DFT results

With HSE06+rVV10 on r²SCAN+rVV10 geometries, we obtain for lone molybdenum atom on a free-standing one-layer 1T-ZrS2 membrane with two S vacancies, one in each face and as near each other as possible (remark: not checked against measurements; may not be converged; the empty opening is metastable; a trap on the path costs more to leave; assumes that the spin changes freely) a barrier to pass through the sheet from where it lands of 1.31 eV.
Calculations on germanium atom replacing molybdenum in a free-standing 2H-MoS2 monolayer with HSE yield a highest stable charge of 1 e and a lowest stable charge of -2 e.
With r²SCAN, we obtain for Al at the Σ13 (510)[001] symmetric tilt grain boundary in fcc Cu (one solute per 0.98 nm² of GB, occupying the Cu site that is most compressed) (remark: this method missed its lab check) a segregation energy from a substitutional site in bulk Cu (negative if bound) of 0.22 eV.
With r²SCAN on r²SCAN+rVV10 geometries, we obtain for a surface F atom (bonded to Al; 0.4 Å above the adsorbate-free surface's top heavy atom) beside intact adsorbed ClF3 on amorphous Al2O3 surface with F at an areal density of 7.2 atoms/nm² (adsorbed at an areal density of 0.90/nm²) (remark: one small patch, and a learned potential made the glass; the surface is metastable, as it has a lower form; partly dissociated, with a bond stretched by over 18%; a bond of the surface opens) a Bader charge of F (ground state) of -0.76 e and a Bader charge of F (with the core hole, counting its charge) of -0.01 e.
Calculations on an O atom (bonded to 1 In, 1 Ga and 1 Zn; 3.65 Å from the defect) at an O vacancy (charge 0; the missing O was bonded to 1 In, 1 Ga and 2 Zn; nearest metals Ga at 1.7 Å, Zn at 1.8 Å, Zn at 2.3 Å, In at 2.4 Å and Zn at 3.2 Å) in amorphous InGaZnO4 with r²SCAN (remark: such values missed their lab check; a learned potential made the glass; the sign means little, as η is near 1) yield a quadrupole coupling C_Q of ¹⁷O of 4.63 MHz and a field-gradient asymmetry η of 1.
With r²SCAN-D4//ωB97X-D3(BJ), we obtain for the reaction CF3CF=CH2(g) + e⁻ → CF3CCH2⁻(g) + F(g) (parent molecule: 2,3,3,3-tetrafluoropropene) (remark: not checked against measurements) a thermochemical threshold energy at 0 K of 3.43 eV.
Calculations on the reaction O-H* + Ru(EtCp)(dmpd) → O-Ru(dmpd)* + EtCpH (Ru(EtCp)(dmpd) = (2,4-dimethylpentadienyl)(ethylcyclopentadienyl)ruthenium) on methyl-functionalized amorphous SiO2 (model of SiOCH) with 2.8 Si-CH3/nm² and 1.4 OH/nm² (1.45 nm² periodic slab, gas held at 10 Pa) with transition-state theory on rev-vdW-DF2//r²SCAN+rVV10 (remark: this method missed its lab check on sticking probabilities; one patch of a glass that a learned potential made; the slab may have a lower form; with estimated vibrations) yield a log10 of the rate constant of the reaction from the adsorbed state in s⁻¹ (250 °C) of -2.5.
Calculations on the Si interstitial in wurtzite aluminum nitride (space group P63mc) (+4 charge state, 1 × 10²⁰ defects per cm³, excluding scattering by free carriers, isotropic average) with r²SCAN + T-matrix and Boltzmann transport (remark: this method missed its lab check on dopants that give free carriers; the defect's scattering is probably a little low; rough, as an atom is too loosely held to be harmonic) yield a lattice thermal conductivity at 200 K of 147 W/(m K), a lattice thermal conductivity at 400 K of 87.8 W/(m K) and a lattice thermal conductivity at 600 K of 66.3 W/(m K).
Calculations on the reaction (EtCp)* → cyclo[C(CHCH3)CHCHCHCH]* + H* on Ru(10-11) with harmonic transition-state theory on r²SCAN+rVV10//rev-vdW-DF2 (remark: the same calculation in rev-vdW-DF2 missed its lab check on barriers) yield a log10 of the forward rate constant in s⁻¹ (200 °C) of 13.0, a log10 of the forward rate constant in s⁻¹ (300 °C) of 13.1, a log10 of the forward rate constant in s⁻¹ (400 °C) of 13.1 and a log10 of the backward rate constant in s⁻¹ (300 °C, per site at unit coverages) of 5.9.
Calculations on perovskite SrTiO3 with 4 Ca for Sr in 8 formula units (one quasi-random cell, (001) film clamped to the lattice of SrRuO3, space group Pm, pseudocubic axes a ≤ b) with LDA (remark: the same calculation in r2SCAN+rVV10 missed its lab check; the perovskite cell's tilts and polarity may come from its cation order; for one orientation of the dopants; the cell is polar, so this may be a frozen ferroelectric's response; r2SCAN+rVV10 missed a lab check of how strain shifts anatase's soft mode; omits the quantum motion that keeps real SrTiO3 non-polar) yield a soft-mode frequency along a of 129 cm-1, a soft-mode frequency along b of 61 cm-1, a soft-mode frequency along c of 103 cm-1, a soft-mode share of the ionic permittivity along a of 0.12, a soft-mode share of the ionic permittivity along b of 0.59 and a soft-mode share of the ionic permittivity along c of 0.23.
Calculations on gaseous MoH(OSi(OH)(OSiH3)2)Cp2 with ωB97X-D3(BJ) yield a dipole moment of 4.56 D.
Calculations on the surface reaction CH2NH(a) → CHNH(a) + H(a) on the Si termination of hexagonal MoSi2(10-11) with optB88-vdW//rev-vdW-DF2 (remark: not checked against measurements) yield a reaction energy (each species adsorbed separately) of -0.06 eV.
Calculations on CH adsorbed on Si/Ti-terminated Ti5Si3(0001) (A = 1.44 nm²) with RPBE//rev-vdW-DF2 (remark: not checked against measurements; its magnetic state may differ from rev-vdW-DF2's; the program warned about an electronic state) yield a mean formation energy per adsorbate (2.8 per nm², against CH4(g) and H2(g)) of 0.98 eV, a mean formation energy per adsorbate (4.2 per nm², against CH4(g) and H2(g)) of 1.18 eV, a mean formation energy per adsorbate (6.3 per nm², against CH4(g) and H2(g)) of 1.37 eV and a mean formation energy per adsorbate (8.3 per nm², against CH4(g) and H2(g)) of 1.55 eV.
With PBEsol + Boltzmann transport with a constant mean free path, we obtain for CsRu2As2 (space group I4/mmm) (r2SCAN structure) (remark: not checked against measurements) a transverse orbital magnetoresistance Δρ/ρ (averaged over three axes, with field times mean free path at 100 T nm) of 0.98 %, a transverse orbital magnetoresistance Δρ/ρ (averaged over three axes, with field times mean free path at 1000 T nm) of 23 %, a longitudinal orbital magnetoresistance Δρ/ρ (averaged over three axes, with field times mean free path at 100 T nm) of 0.24 % and a longitudinal orbital magnetoresistance Δρ/ρ (averaged over three axes, with field times mean free path at 1000 T nm) of 2.2 %.
Calculations on the reaction [Si(OH)4] + C2H4O2 ⇌ [Si(C2H3O2)(OH)3] + H2O in aqueous solution (ligand, in any protonation state: acetate) with r²SCAN-D4/SMD//B3LYP-D4 with 12 explicit outer waters (remark: not checked against measurements, and ωB97M-V/SMD's mean absolute error on binding constants is 1.8 log units) yield a log10 of the equilibrium constant at 25 °C of -3.5.
With HSE06 on r²SCAN geometries, we obtain for a Zn atom (bonded to 4 O at 1.95 to 2.04 Å) (the higher in coupling of 2 such) in amorphous In-Ga-Zn-O (In:Ga:Zn = 5:1:6) (sample 4, generated by quenching, no defect introduced) (remark: such values missed their lab check; a learned potential made the glass) a quadrupole coupling C_Q of ⁶⁷Zn of 18.9 MHz.
With HSE06 on r²SCAN geometries, we obtain for Si on Ga's site at the threading edge (a-type) dislocation in gallium nitride (GaN) (space group P63mc) (Burgers vector 1/3⟨11-20⟩, line along [0001], glide plane (1-100), core structure: 8 ring, one defect per 10.4 Å of line) (remark: the same calculation in r2SCAN missed its lab check in Si; the clean core has a lower form, which was corrected for) a binding energy to the dislocation (positive if they attract, Fermi level 0.65 eV above the valence band) of 1.08 eV and a binding energy to the dislocation (positive if they attract, Fermi level 2.84 eV above the valence band) of 2.19 eV.
Calculations on randomly placed Rh vacancies in RhSi (space group P213) (6.2 per 100 lattice sites, or 12% of the Rh sites, atoms at rest, averaged over directions) with r²SCAN + Kubo-Greenwood on PBEsol geometries (remark: not checked against measurements; the true value may be far higher, owing to localization; the host has few or slow carriers, so it may be off severalfold) yield a residual resistivity of 344 μΩ cm and a residual resistivity per defect concentration of 55 μΩ cm per % of sites.
With r²SCAN+rVV10, we obtain for the reaction O-H* + MoO2Cl2 → O-MoOCl2(OH)* at a full inhibitor layer of aniline (bound by aniline + OH* → C6H6N* + H2O; 3.9 per nm²), less one molecule per cell, on amorphous Ta2O5 with 4.7 OH/nm² (supercell area of 1.27 nm²) (remark: not checked against measurements; an unconfirmed saddle; one patch of a glass that a learned potential made; the slab has a lower form) a transition-state energy (relative to the separated reactants) of 0.29 eV, an activation barrier (from the adsorbed state) of 0.95 eV and a shift of the transition-state energy by the inhibitor (inhibited less uninhibited surface, each at its best site) of 1.94 eV.
Calculations on the reaction [C5H7O2]* + Ru(PhEt)(Et-chd) → [C5H7O2]Ru(PhEt)* + Et-chd (Ru(PhEt)(Et-chd) = (1-ethyl-1,4-cyclohexadiene)(ethylbenzene)ruthenium) at a full inhibitor layer of acetylacetone (enol) (bound by Hacac → C5H7O2* + ½ H2; 3.4 per nm²), less one molecule per cell, on clean (100) surface of TiN (supercell area of 1.78 nm²) with optB88-vdW//r²SCAN+rVV10 (remark: not checked against measurements; a spectator ligand has slipped on or left its metal) yield a reaction energy (from the separated reactants to the separated products) of 1.53 eV.
With RPBE//rev-vdW-DF2, we obtain for the transfer of (CH3)3CN from adsorbed Ta((CH3)3CN) onto the Al-terminated Al3Ta(110) surface leaving Ta as an adatom (remark: the saddle has no imaginary mode on a rigid slab; a much lower path may exist; an earlier saddle may be higher) an activation barrier from the adsorbed reactant of 2.03 eV.
With ωB97M-V/SMD//B3LYP-D4 with no outer waters, we obtain for the reaction [WO2(C2H4O2)(OH)2(H2O)] + C2H4O2 ⇌ [WO2(C2H4O2)2(OH)2] + H2O in aqueous solution (ligand, in any protonation state: acetate) (remark: not checked against measurements, and ωB97M-V/SMD's mean absolute error on binding constants is 8.1 log units) a log10 of the equilibrium constant at 25 °C of -2.0 and a standard Gibbs energy of reaction at 25 °C of 11.3 kJ/mol.
With ωB97M-V//ωB97X-D3(BJ), we obtain for the pre-reaction complex for Mo(CO)5 + SiF(OH)(OSiH3)2 → MoH(OSiF(OSiH3)2)(CO)5 in the gas phase (singlet; second reactant: a molecular model of a silanol beside a fluoride; surface modeled: silica) (remark: not checked against measurements) an enthalpy at 298 K relative to the separated reactants of -84.8 kJ/mol.
Calculations on the reaction O-H* + Hf(NMe2)4 → O-Hf(NMe2)3* + HNMe2 (Hf(NMe2)4 = tetrakis(dimethylamido)hafnium) at a full inhibitor layer of methanesulfonic acid (bound by MeSO3H + OH* → CH3SO3* + H2O; 4.2 per nm²) on amorphous HfO2 with 6.7 OH/nm² (1.19 nm² periodic slab, gas held at 10 Pa) with transition-state theory on optB88-vdW//r²SCAN+rVV10 (remark: not checked against measurements; a surface atom is drawn up, over an unknown barrier; from a constrained structure, not a true saddle; one patch of a glass that a learned potential made; other bonds change too; the top may be a constrained point on the way into the layer; with estimated vibrations) yield a log10 of the net rate per site in s⁻¹, ignoring competing reactions (150 °C) of -12.2, a log10 of the net rate per site in s⁻¹, ignoring competing reactions (250 °C) of -11.3 and a log10 of the net rate per site in s⁻¹, ignoring competing reactions (350 °C) of -10.7.